First-principles data

| compound | case | theory | remark | dissociation energy at 0 K [eV] |
|---|---|---|---|---|
| gas-phase dissociation dioxane⁺ → C4H7O2 (SMILES [CH]1COCCO1) + H⁺ | parent molecule: 1,4-dioxane | ωB97M-V//ωB97X-D3(BJ) | not checked against measurements | 8.62 |
| reaction Mg(OH)⁺(g) → Mg⁺(g) + OH(g) | - | ωB97M-V//ωB97X-D3(BJ) | not checked against measurements | 3.21 |
| gas-phase dissociation InMe2(OtBu)⁺ → InMe2 + OtBu⁺ (rearranged) | - | ωB97M-V//ωB97X-D3(BJ) | not checked against measurements | 1.26 |
| gas-phase dissociation AlCl(SMe)⁻ → Al(SMe)⁻ + Cl | - | ωB97M-V//ωB97X-D3(BJ) | not checked against measurements | 5.17 |
| the gas-phase dissociation IrH(CO)⁻ → Ir(CO) + H⁻ | - | ωB97M-V//ωB97X-D3(BJ) | not checked against measurements; includes a large, rough spin-orbit shift | 3.97 |
| gas-phase dissociation ZnEt(NHMe)⁺ → ZnEt⁺ + NHMe | - | ωB97M-V//ωB97X-D3(BJ) | not checked against measurements | 2.38 |
| unimolecular decomposition Sc(SH)3⁻ → SH + Sc(SH)2⁻ in vacuum | - | ωB97M-V//ωB97X-D3(BJ) | not checked against measurements | 4.00 |
| the gas-phase dissociation AsOI⁺ → AsO⁺ + I | - | ωB97M-V//ωB97X-D3(BJ) | not checked against measurements | 0.95 |
| gas-phase dissociation AlH2(NHMe)⁺ → AlH(NHMe) + H⁺ | - | ωB97M-V//ωB97X-D3(BJ) | not checked against measurements | 8.53 |
| gas-phase dissociation C4F10⁺ → n-C4F9 + F⁺ | parent molecule: decafluorobutane | ωB97M-V//ωB97X-D3(BJ) | not checked against measurements | 10.72 |
| C2H3⁺ + O dissociation channel of the isolated, rearranged CH2CHO⁺ ion | parent molecule: vinoxy radical | ωB97M-V//ωB97X-D3(BJ) | not checked against measurements | 4.92 |
| gas-phase dissociation CF3OO⁺ (in loosely held pieces) → CF3O + O⁺ | parent molecule: trifluoromethylperoxyl radical | ωB97M-V//ωB97X-D3(BJ) | not checked against measurements; unsure, as CCSD(T) disagrees | 6.02 |
| bond scission of PCl⁺ in vacuum leading to separated P⁺ and Cl | - | ωB97M-V//ωB97X-D3(BJ) | not checked against measurements | 4.65 |
| gas-phase dissociation WO2Et2⁻ → W(O)Et2 + O⁻ | - | ωB97M-V//ωB97X-D3(BJ) | not checked against measurements; a ground state's spin is unsure | 7.41 |
| the gas-phase dissociation WF5(OtBu)⁺ → WF4(OtBu)⁺ (as loosely held pieces) + F | - | ωB97M-V//ωB97X-D3(BJ) | not checked against measurements; the ion is at best metastable | 1.62 |
| gas-phase dissociation GeCl2(PMe3)⁺ → GeCl2 + PMe3⁺ | - | ωB97M-V//ωB97X-D3(BJ) | not checked against measurements | 1.06 |
| gas-phase fragmentation reaction [BH2(AsH3)]⁺ → [AsH3]⁺ + BH2 | - | ωB97M-V//ωB97X-D3(BJ) | not checked against measurements | 4.30 |
| gas-phase fragmentation of the RhOCl2⁻ anion to RhCl2⁻ and atomic oxygen | - | ωB97M-V//ωB97X-D3(BJ) | not checked against measurements; unsure, as CCSD(T) disagrees | 3.36 |
| the gas-phase dissociation CFBr2⁻ → CBr2 + F⁻ | - | ωB97M-V//ωB97X-D3(BJ) | not checked against measurements | 3.25 |
| gas-phase dissociation SiF(OSiH3)⁺ → SiF + SiH3O⁺ (rearranged) | - | ωB97M-V//ωB97X-D3(BJ) | not checked against measurements | 2.30 |
| In(NH2)2⁺ formation from gaseous InF(NH2)2⁺ by neutral loss of F | - | ωB97M-V//ωB97X-D3(BJ) | not checked against measurements | 2.50 |
| gas-phase dissociation SeMeBr⁻ → SeBr⁻ + CH3 | - | ωB97M-V//ωB97X-D3(BJ) | not checked against measurements | 1.72 |
| the gas-phase dissociation AlMe(NMe3)⁺ → AlMe⁺ + NMe3 | - | ωB97M-V//ωB97X-D3(BJ) | not checked against measurements | 2.24 |
| gas-phase dissociation MoMe6⁻ → MoMe5 + CH3⁻ | - | ωB97M-V//ωB97X-D3(BJ) | not checked against measurements | 2.86 |
| RuOI2 + O⁺ dissociation channel of the isolated, rearranged RuO2I2⁺ ion | - | ωB97M-V//ωB97X-D3(BJ) | not checked against measurements; a ground state's spin is unsure | 8.30 |
| gas-phase dissociation Fe(OAc)2⁻ (rearranged) → Fe(OAc) + OAc⁻ | - | ωB97M-V//ωB97X-D3(BJ) | not checked against measurements; a ground state's spin is unsure | 2.74 |
| the gas-phase dissociation InH2(OiPr)⁻ → InH2⁻ + OiPr | - | ωB97M-V//ωB97X-D3(BJ) | not checked against measurements | 2.74 |
| gas-phase dissociation Mo(EtCp)H2⁻ → Mo(EtCp)H + H⁻ | - | ωB97M-V//ωB97X-D3(BJ) | not checked against measurements; a ground state's spin is unsure | 3.15 |
| gas-phase dissociation Si(iBu)F3⁺ → Si(iBu)F2⁺ + F | - | ωB97M-V//ωB97X-D3(BJ) | not checked against measurements | 3.61 |
| unimolecular decomposition B(CF3)3⁻ → CF3 + B(CF3)2⁻ in vacuum | - | ωB97M-V//ωB97X-D3(BJ) | not checked against measurements; a ground state's spin is unsure | 4.97 |
| gas-phase dissociation MoO(Me-amd)2⁺ → Mo(Me-amd)2 + O⁺ | Me-amd: N,N'-dimethylacetamidinato | ωB97M-V//ωB97X-D3(BJ) | not checked against measurements | 14.98 |
| the gas-phase dissociation Ru(O)H2⁺ (rearranged) → RuH2⁺ (rearranged) + O | - | ωB97M-V//ωB97X-D3(BJ) | not checked against measurements; unsure, as CCSD(T) disagrees | 4.30 |